First-principles data

Crystal	Symmetry	Case	Method	Result
P	-	sheet, +1.6% uniaxial strain along a shortest lattice vector	RPBE	strain-induced change in total energy 2.725 meV atom⁻¹; uniaxial stress as force per unit width (positive for tension) 1.370 N/m
t-ZrO2	-	biaxial ε_∥ = +2.4%, (001) plane	DFT-PBEsol	strain-induced change in total energy 21.44 meV atom⁻¹; mean in-plane stress σ_∥ (positive = tensile) 12.59 GPa
ordered Si0.5Ge0.5	R-3m	biaxially strained by +1.5% in the (0001) plane, cell otherwise fixed	PW91	strain-induced change in total energy 5.692 meV atom⁻¹; mean in-plane stress σ_∥ (positive = tensile) 2.694 GPa
ZrSSe	C2/m	+1.5% axial strain along [010] at fixed cross-section	PET-OMat-S+D3(BJ) (machine-learned potential)	strain-induced change in total energy 1.909 meV atom⁻¹; axial stress under uniaxial loading (tensile positive) 1.744 GPa
HfWO5	Pmn21	-0.5% biaxial strain in the (010) plane	DFT-PBEsol	strain-induced change in total energy 1.066 meV atom⁻¹; mean in-plane stress σ_∥ (positive = tensile) -2.138 GPa
ordered CdSe0.5Te0.5	R3m	biaxial ε_∥ = +1%, (0001) plane	bond-order (force field)	strain-induced change in total energy 1.573 meV atom⁻¹; mean in-plane stress σ_∥ (positive = tensile) 0.814 GPa
ordered Mg0.5Zn0.5O	R-3m	+1% axial strain along [11-20] at fixed cross-section	MACE-MPA-0 (machine-learned potential)	strain-induced change in total energy 0.884 meV atom⁻¹; axial stress under uniaxial loading (tensile positive) 2.824 GPa
Ru-Fe-Ni-Al compound RuFeNiAl	F-43m	uniaxial [111] strain of -0.8%	MACE-MPA-0 (machine-learned potential)	strain-induced change in total energy 0.759 meV atom⁻¹; axial stress under uniaxial loading (tensile positive) -2.388 GPa
HfZrO4	P-4m2	+0.75% biaxial strain in the (001) plane	DFT (LDA)	strain-induced change in total energy 2.141 meV atom⁻¹; mean in-plane stress σ_∥ (positive = tensile) 4.596 GPa
GeBiSbS4	-	two-dimensional structure, biaxial strain ε_∥ = +0.8%	DFT (LDA)	strain-induced change in total energy 0.688 meV atom⁻¹; avg. in-plane σ_2D (tension > 0) 0.856 N/m
platinum palladium nickel germanide PtPd2NiGe4	Pm	biaxial ε_∥ = -0.75%, (001) plane	PET-OMat-S (machine-learned potential)	strain-induced change in total energy 0.973 meV atom⁻¹; mean in-plane stress σ_∥ (positive = tensile) -1.298 GPa
antifluorite Na2S	Fm-3m	biaxially strained by +1.6% in the (001) plane, cell otherwise fixed	DFT (r2SCAN)	strain-induced change in total energy 2.476 meV atom⁻¹; mean in-plane stress σ_∥ (positive = tensile) 1.202 GPa
cotunnite HfO2	-	biaxial ε_∥ = +2%, (010) plane	DFT-PBE	strain-induced change in total energy 11.10 meV atom⁻¹; mean in-plane stress σ_∥ (positive = tensile) 8.938 GPa
cobalt nickel silicide CoNi3Si4	Pmc2_1	biaxial ε_∥ = +0.8%, (001) plane	SevenNet-l3i5 (machine-learned potential)	strain-induced change in total energy 0.774 meV atom⁻¹; mean in-plane stress σ_∥ (positive = tensile) 1.276 GPa
ordered GaTe0.5Se0.5	R3m	biaxially strained by -2.25% in the (0001) plane, cell otherwise fixed	PBE+D3(BJ)	strain-induced change in total energy 9.757 meV atom⁻¹; mean in-plane stress σ_∥ (positive = tensile) -2.540 GPa
Cd7S5Se2	R3m	-3% biaxial strain in the (0001) plane	Stillinger-Weber (force field)	strain-induced change in total energy 19.82 meV atom⁻¹; mean in-plane stress σ_∥ (positive = tensile) -4.261 GPa